Computed values

* InAu₂Mg₃ (space group #26), neutral gold vacancy (next to 1 In and 8 Mg), 24-atom simulation cell: DFT-PBEsol (remark: doubtful) electronic density of states near the Fermi level (within about 0.4 eV) 0.310 states/eV per atom